[r2SCAN meta-GGA] wurtzite AlN (P63mc, #186), substitutional chlorine on the nitrogen site, spin state with total moment 0 μB for defect charge +2 and 1 μB for defect charge +1 (remark: this method missed its lab check): trap level E_t − E_v (+2/+1) = 4.05 eV, trap depth E_c − E_t (+2/+1) = 0.86 eV
[PBE0-D3(BJ) on r2SCAN+rVV10 geometries] hydrogenated amorphous silicon carbonitride (SiCN:H) with 21% H (modelled as Si46N32C26H28), reaction Si-H + HBr → Si-Br + H2 of one molecule with one Si-H bond, at one 1.49 Å bond picked for a low transition state, with the attacked Si bonded to 1 H and 3 C, and the leaving H to 1 Si (remark: the glass is a bond-switching model; this glass's gap and easiest reactions may be those of defects): calculated electronic gap of the cell at k = 0 before the gas molecule enters = 4.65 eV, calculated E_g (supercell, Γ, pre-reaction complex) = 4.64 eV, calculated E_LUMO − E_HOMO at Γ for the TS cell = 4.31 eV, calculated product-state energy gap of the cell at the Gamma point = 4.62 eV
[LC-ωPBE-D3(BJ)/SMD//B3LYP-D4] aqueous SiF3-OSiH3 + F⁻ reaction (Si–O cleavage, SiO2 cluster model), 2 additional explicit water molecules, 1 M etchant, associative mechanism (remark: this method missed its lab check; the change with temperature is unreliable): base-10 logarithm of the per-bond Eyring rate in s⁻¹ at 80 °C and an etchant concentration of 1 mol L⁻¹ = 5.9
[r2SCAN+rVV10 on rescaled r2SCAN geometries] cubic Mo3Al (Pm-3n, #223), He bound to the Al vacancy, He coordinated by 12 Mo, vacancy formation energy included, He referenced to He gas and removed Al to elemental Al (remark: not checked against measurements): energy of solution ΔE_sol (ZPE not included) = 6.25 eV, zero-point-corrected dissolution energy (zero-point term from r²SCAN) = 6.31 eV
[RPBE//rev-vdW-DF2] the reaction Zr(N(CH3)2)3(Cp)* + H* → Zr(N(CH3)2)3* + CpH* on Al-terminated D023-ZrAl3(110) (remark: a lower path, on which other bonds change too, may exist; a lower minimum lies just before the saddle): activation energy relative to the separately adsorbed reactants = 1.63 eV
[HSE06 ΔSCF on r2SCAN geometries] zinc-blende InP (F-43m, #216), substitutional tin on the indium site complexed with a hydrogen interstitial, charge 0, atom: P with 1 H at 1.44 Å, 3 In at 2.55 Å and 1 Sn at 3.11 Å, 1.4 Å from the defect (remark: such values missed their lab check, which had only other elements; one k-point can split like atoms by about 0.3 eV): P 2p BE shift vs. pristine crystal = 0.26 eV
[r2SCAN+rVV10] dicobalt hexacarbonyl tert-butylacetylene adsorbed on hydroxylated rutile SnO2(110), with 4.7 terminal OH and 4.7 bridging OH per nm², associative (non-dissociative) adsorption at 0.78 nm⁻² (remark: not checked against measurements; depends on the slab's thickness): E_slab+ads − E_slab − E_ads,free = -0.95 eV
[HSE06 hybrid DFT] amorphous Al2O3 on amorphous InGaZnO4, O atom (bonded to 1 O at 1.30 Å; bonded to the added O; 5.4 Å into the amorphous InGaZnO4 from the interface) at interstitial O (charge +1; spin moment 1 μB; 5.5 Å into the amorphous InGaZnO4 from the interface) in a stack (remark: one small model of the interface; includes a wider rearrangement of the stack): ground-state O partial charge from intrinsic atomic orbitals = -0.29 e
[r2SCAN meta-GGA] diamond-cubic Ge (Fd-3m, #227), arsenic on a lattice site complexed with a hydrogen interstitial, at the measured lattice, charge 0, C3v symmetry, local vibrational mode: the 2nd highest of 2, a bend or wag of H across its bond to Ge, 2-fold degenerate (remark: the cell may be too small): harm. freq. = 762 cm-1, harmonic vibrational frequency (64-site supercell, single k-point) = 733 cm-1, ω_harm (defect H → D) = 540 cm-1
[CCSD(T)//ωB97X-D3(BJ)] vapor-phase conversion of NbF5 and GeH3 into NbF4 and GeH3F by an abstraction mechanism (remark: the same calculation in ωB97M-V missed its lab check on activation energies; its basis overbinds saddles with such heavy atoms, so the barrier is probably too low): ΔH‡ (298 K, doublet path, vs. separated reactants) = 18.3 kJ/mol
[r2SCAN+rVV10] clean GaN(10-10) surface, neutral Sb atom on N's site, 1.32 nm² supercell (remark: this method missed its lab check): segregation energy from the 6th layer to the outermost layer, negative when segregation is favoured = -5.51 eV, ΔE_seg (L6 → L4), <0 favourable = -0.22 eV
[rev-vdW-DF2//r2SCAN+rVV10] initially bare α-MoO3(010), after replacing 7.0 O per nm² by S, reaction O(surface) + 1/2 S2(g) → S(surface) + 1/2 O2(g), 1.29 nm² cell (remark: not checked against measurements; the slab may be too thin): average ΔE of reaction over the coverage range from zero to the present coverage = 1.51 eV
[rev-vdW-DF2] alpha-cristobalite SiO2 (101) surface carrying 4.9 × 10¹⁴ single silanols/cm², band of the O-C stretch of CH3 bonded to O (one mode per cell) at the reacting site after the step O-H* + SiMe3(OMe) → O-SiMe2(OMe)* + CH4, 1.6 nm² surface cell (remark: the product may have lower forms): bond length averaged over the stretching bonds = 1.443 Å
[r2SCAN meta-GGA] rhombohedral LaAlO3, substitutional palladium on the lanthanum site: closest palladium–oxygen distance, charge state +1 = 1.92 Å, off-center distance of the Pd dopant, charge state +1 = 0.92 Å, closest palladium–oxygen distance, charge state 0 = 2.07 Å, off-center distance of the Pd dopant, charge state 0 = 0.85 Å, closest palladium–oxygen distance, charge state -1 = 2.17 Å, off-center distance of the Pd dopant, charge state -1 = 0.72 Å
[r2SCAN+rVV10] Co atom occupying the B lattice site of a freestanding h-BN single layer (remark: depends on the cell's size; a lower bound, as the guest's own compounds aren't counted; not checked against measurements): defect formation energy in the neutral charge state, B-rich limit, hcp Co reference = 6.38 eV, defect formation energy in the neutral charge state, N-rich limit, hcp Co reference = 3.70 eV
[HSE06 hybrid DFT] monoclinic Ga2O3, substitutional lithium on the gallium site complexed with substitutional tin on the gallium site, lowest formation energy configuration for each q (remark: the supercell may bias an open shell's anisotropy; not checked against measurements): formation energy sensitivity to equibiaxial tensile strain in the (001) plane for the defect with charge 0, ∂E_form/∂ε = -131 meV/%, slope of defect formation energy vs. axial tensile strain, uniaxial stress in the [100] direction, q = 0 = -35 meV/%